First-principles data

According to ωB97M-V//ωB97X-D3(BJ), HfS(g) + e⁻ → Hf(g) + S⁻(g) (remark: not checked against measurements; includes a large, rough spin-orbit shift; an atom's spin-orbit lowering may be too small) has a thermochemical threshold energy at 0 K of 3.75 eV. At the ωB97M-V//r²SCAN+rVV10 level, the reaction O-H* + HfCp2Cl2 → O-Hf(C5H5)Cl2* + CpH (with further changes of bonds; HfCp2Cl2 = dichlorobis(cyclopentadienyl)hafnium) on a-TiO2 with a surface OH coverage of 4.1 per nm² (1.46 nm² supercell) (remark: not checked against measurements; one patch of a glass that a learned potential made; other bonds change too) shows a reaction energy (from the separated reactants to the separated products) of -1.01 eV and a desorption energy of the gaseous product of 0.06 eV. According to ωB97M-V//ωB97X-D3(BJ), gaseous Sc(SH)3 (name: tris(sulfanyl)scandium) (remark: not checked against measurements) has a vertical ionization energy of 10.03 eV, an adiabatic ionization energy of 9.06 eV, a vertical electron affinity of 1.24 eV, an adiabatic electron affinity of 1.59 eV and an anion vertical detachment energy of 1.83 eV. According to DFT-LDA, zinc blende AlN with O on 12.5% of the anion sites and compensating vacancies on 4.17% of the cation sites (σ = 0, Al46N42O6 supercell) (remark: not checked against measurements) has an energy relative to the wurtzite phase of 48.5 meV per formula unit.